DFT results

We ran PBEsol on r²SCAN geometries on Al vacancy (Va_Al) diffusion in platinum dialuminide (PtAl2) (Fm-3m) (self-diffusion) (remark: not checked against measurements; activation energies built on it missed their lab check) and found that its 3D migration barrier is 0.96 eV. When La hopping between interstitial positions in anatase titanium dioxide (I41/amd) (path: the lowest for long-range travel within one plane, charge +3) is calculated with r2SCAN (remark: not checked against measurements), the migration energy is 1.35 eV. We ran r2SCAN on Mo hopping between interstitial positions in Ta5N6 (P63/mcm) (remark: not checked against measurements; the ideal crystal is unstable in this method; a lower path may be missing; may be a little too low, as the path may rely on the cell's periodic images) and found that its migration barrier within the (001) plane is 3.96 eV, its upper bound on the barrier to 3D long-range migration, Em is 6.69 eV and its highest saddle-point energy along the Mo diffusion path relative to bulk Mo is 6.61 eV. We ran RPBE on r²SCAN geometries on vanadium hopping between interstitial positions in tantalum nitride (TaN) (P-62m) (remark: not checked against measurements) and found that its migration barrier within the (001) plane is 1.08 eV and its 3D migration barrier is 1.22 eV. When diffusion of the pair of substitutional Co and a vacancy on Cu sites in bulk θ-CuAl2 is calculated with PBEsol (remark: not checked against measurements), the Em is 2.20 eV. We ran r2SCAN on diffusion of the pair of substitutional Cl and a vacancy on Si sites along the coincidence interface of C54 TiSi2(001) with Si-terminated 3C-SiC(111) (matched at 3:7 surface cells, rotated by 10.7°, SiC strained by 1.6% and 1%, with a the shortest axis and c the longest) (remark: this method missed its lab check; an idealized interface) and found that its migration barrier along [110] is 2.88 eV, its Ea for in-plane migration perpendicular to [110] is 2.88 eV, its lowest activation energy for migration along the boundary minus that in the bulk is 1.73 eV and its migration barrier in the easiest direction minus the bulk's, plus the segregation energy is -1.28 eV. We ran optB86b-vdW on r²SCAN geometries on vacancy-assisted Li migration in vanadium nitride (VN) (P-6m2) (on V's site, paired with a vacancy of V) (remark: not checked against measurements; a structure wasn't relaxed in its final electronic state; activation energies built on it missed their lab check) and found that its migration barrier within the (001) plane is 2.10 eV, its upper bound on the barrier to 3D long-range migration, Em is 3.22 eV and its highest transition-state energy among the impurity hops, referenced to the ground-state impurity–vacancy complex is 0.50 eV. We ran RPBE on an adatom of silicon on the C11b WSi2(103) surface with a top layer of both silicon and tungsten (ideal cut) (remark: the same calculation in r2SCAN missed its lab check on pure metals' adatoms; this ideal face wouldn't be stable in equilibrium) and found that its migration barrier along [010] is 0.35 eV, its Em along [010] (from the lowest metastable state on the path) is 0.08 eV, its Em⊥, migration barrier perpendicular to the [010] direction is 0.83 eV and its ΔE_mig (⊥ [010], relative to lowest metastable state on path) is 0.74 eV. When vacancy-assisted Cd migration in nickel disilicide (NiSi2) (Fm-3m) (on Si's site, paired with a vacancy of Si) is calculated with optB86b-vdW on r²SCAN geometries (remark: not checked against measurements; an upper bound; activation energies built on it missed their lab check), the 3D migration barrier is 1.03 eV and the highest transition-state energy among the impurity hops, referenced to the ground-state impurity–vacancy complex is 0.39 eV. We ran PBEsol on r²SCAN geometries on Ge migration by the vacancy mechanism in RuSi (Pm-3m) (on Si's site, paired with a vacancy of Si) (remark: not checked against measurements; activation energies built on it missed their lab check) and found that its 3D migration barrier is 1.96 eV and its highest transition-state energy among the impurity hops, referenced to the ground-state impurity–vacancy complex is 1.89 eV. When vacancy-assisted Nb migration in tantalum hemicarbide (Ta2C) (P-3m1) (on Ta's site, paired with a vacancy of Ta) is calculated with RPBE on r²SCAN geometries (remark: not checked against measurements; activation energies built on it missed their lab check), the migration barrier within the (001) plane is 3.07 eV, the upper bound on the barrier to 3D long-range migration, Em is 5.69 eV and the highest transition-state energy among the impurity hops, referenced to the ground-state impurity–vacancy complex is 2.61 eV. We ran optB86b-vdW on r²SCAN geometries on vacancy-assisted diffusion of substitutional In on N sites in TiAlN2 (I41/amd) (an ordered alloy) (remark: not checked against measurements; an upper bound; activation energies built on it missed their lab check) and found that its migration energy along [010] is 3.42 eV, its upper bound on the barrier to 3D long-range migration, Em is 3.42 eV and its highest transition-state energy among the impurity hops, referenced to the ground-state impurity–vacancy complex is 1.65 eV. We ran RPBE on the Si vacancy on Si-terminated C11b MoSi2(101) (ideal cut, lowest-energy termination) (remark: the same calculation in r2SCAN missed its lab check on pure metals' adatoms; this ideal face wouldn't be stable in equilibrium) and found that its migration barrier along [010] is 1.00 eV and its Em⊥, migration barrier perpendicular to the [010] direction is 1.35 eV. We ran r2SCAN on Sb migration by the interstitial mechanism in TiSi2 (Cmcm) (axes a < c < b) (remark: not checked against measurements) and found that its migration energy along [001] is 2.37 eV, its migration barrier within the (010) plane is 2.48 eV, its upper bound on the barrier to 3D long-range migration, Em is 3.94 eV and its highest saddle-point energy along the Sb diffusion path relative to bulk Sb is 8.68 eV. When diffusion of the pair of substitutional Zr and a vacancy on Al sites along the Σ5 (310)[001] symmetric tilt grain boundary in CsCl-type IrAl is calculated with RPBE (remark: not checked against measurements), the migration barrier along [001] is 3.02 eV. When diffusion of the interstitial H along the coincidence interface of Si-terminated CoSi2(111) with Ti(0001) (matched at 7:12 surface cells, rotated by 10.9°, Ti strained by -2.2% and -2.2%) is calculated with r2SCAN (remark: this method missed its lab check; an idealized interface; the host has moments that may be an artifact; the defect probably lies lower away from the interface; not relaxed in its magnetic state; the interface was relaxed in a higher electronic state), the migration barrier along [-101] is 0.83 eV, the migration barrier along [1-21] is 0.83 eV, the lowest activation energy for migration along the boundary minus that in the bulk is 0.63 eV and the migration barrier in the easiest direction minus the bulk's, plus the segregation energy is -0.83 eV. When vacancy-assisted Ni migration in Ta2AlC (P63/mmc) (on Al's site, paired with a vacancy of Al) is calculated with PBEsol on r²SCAN geometries (remark: not checked against measurements; a lower path may be missing; activation energies built on it missed their lab check), the migration barrier within the (001) plane is 0.69 eV and the highest transition-state energy among the impurity hops, referenced to the ground-state impurity–vacancy complex is 0.64 eV. We ran HSE06 on vacancy-assisted diffusion of substitutional Ge on Al sites in zincblende aluminum arsenide (F-43m) (path: the lowest for long-range travel, charge -2) (remark: not checked against measurements) and found that its migration energy is 2.19 eV, its ΔVm (> 0 if the migration barrier rises under compression) is -0.3 Å^3, its strain derivative of the migration barrier for biaxial strain in the (001) plane (tensile positive), minimum over orientations is -46 meV/%, its strain derivative of the migration barrier for biaxial strain in the (001) plane (tensile positive), maximum over orientations is 98 meV/%, its smallest signed change in migration barrier per unit tensile strain over all orientations, uniaxial stress along [110] is -33 meV/% and its maximum strain derivative of the migration barrier over orientations, uniaxial stress along [110] (tensile strain positive) is 55 meV/%. When vacancy-assisted Cd migration in tungsten (W) (Pm-3n) (on W's site, paired with a vacancy of W) is calculated with optB86b-vdW on r²SCAN geometries (remark: not checked against measurements), the 3D migration barrier is 3.05 eV, the highest transition-state energy among the impurity hops, referenced to the ground-state impurity–vacancy complex is 1.48 eV and the impurity–vacancy binding energy (positive if attractive) is 0.59 eV. We ran PBEsol on r²SCAN geometries on vacancy-assisted Re migration in niobium diboride (NbB2) (P6/mmm) (on Nb's site, paired with a vacancy of Nb) (remark: not checked against measurements; activation energies built on it missed their lab check) and found that its migration barrier within the (001) plane is 5.42 eV, its upper bound on the barrier to 3D long-range migration, Em is 8.29 eV and its highest transition-state energy among the impurity hops, referenced to the ground-state impurity–vacancy complex is 4.54 eV. We ran PBEsol on Au migration by the vacancy mechanism in rock-salt TaC (Fm-3m) (path: the lowest for long-range travel, on Ta's site, paired with a vacancy of Ta) (remark: not checked against measurements) and found that its migration energy is 4.03 eV. When K migration by the interstitial mechanism in cubic Y2O3 (Ia-3) (path: the lowest for long-range travel, charge +1) is calculated with r2SCAN (remark: not checked against measurements), the migration energy is 1.59 eV, the ΔVm (> 0 if the migration barrier rises under compression) is 5.2 Å^3, the strain derivative of the migration barrier for biaxial strain in the (001) plane (tensile positive), minimum over orientations is -119 meV/%, the strain derivative of the migration barrier for biaxial strain in the (001) plane (tensile positive), maximum over orientations is -1 meV/%, the smallest signed change in migration barrier per unit tensile strain over all orientations, uniaxial stress along [110] is -91 meV/% and the maximum strain derivative of the migration barrier over orientations, uniaxial stress along [110] (tensile strain positive) is 66 meV/%. When vacancy-assisted Hf migration in OsAl (Pm-3m) (starting from Hf on Os's site and a vacancy of Os, whose lowest pair has Hf moved to Al's site) is calculated with optB86b-vdW on r²SCAN geometries (remark: not checked against measurements; an upper bound; activation energies built on it missed their lab check), the 3D migration barrier is 3.28 eV and the highest transition-state energy among the impurity hops, referenced to the ground-state impurity–vacancy complex is 1.82 eV. When Ti migration by the vacancy mechanism in V2AlC (P63/mmc) (on Al's site, paired with a vacancy of Al) is calculated with PBEsol on r²SCAN geometries (remark: not checked against measurements; activation energies built on it missed their lab check), the migration barrier within the (001) plane is 1.01 eV and the highest transition-state energy among the impurity hops, referenced to the ground-state impurity–vacancy complex is 1.01 eV.